DFT results

ωB97M-V/SMD//B3LYP-D4 with no outer waters gives TaF(OH)5⁻ (aq) (octahedral coordination, spin singlet) a Ta–F Wiberg bond index of 0.60, a smallest WBI between Ta and coordinated OH⁻ of 0.70 and a highest WBI among the Ta–OH bonds of 0.80.